DFT results

Within LDA, 3R-MoS2 is found to have a computed min. direct gap of 1.819 eV.
rock salt PbSe was studied in PBE, where its cell length a equals 6.209 Å. Experimentally, it has a = 6.12 Å (cF8).
Within PBEsol, substitutional Sn on the Sb site in trigonal ordered GaP0.5Sb0.5 (P3m1) (on 1 of 9 sublattice sites) is found to have a cell length a of 4.048 Å, a lattice parameter c of 6.781 Å, a ⟨dNN⟩ (dopant site, 4-fold coordination) of 2.557 Å and a volume change per atom of -0.318 %.
orthorhombic ordered Sc0.5Al0.25In0.25N (Pmmm) was studied in LDA, where its formation energy per atom equals -1.42 eV/atom.
Within PBE, the (100) orthorhombic ordered W0.5Mo0.5 surface (Cmmm) (t_film = 6.3 Å) is found to have a vacuum work function of 3.38 eV.
Within PBEsol, trigonal ordered Cd0.5Hg0.5S0.5Te0.5 (P3m1) is found to have a volume per atom of 29.7 Å³/atom.
Within PBE, orthorhombic YSc2N3 (yttrium scandium nitride) (Immm) (remark: doubtful) is found to have a lowest optical-branch frequency at the BZ center (negative for an imaginary mode) of 109.4 cm⁻¹.
A sheet of HfSnS2Se2 (P2/m) (1 layer) was studied in PBE+D3(BJ), where its cleavage energy Ecl equals 0.36 J/m2.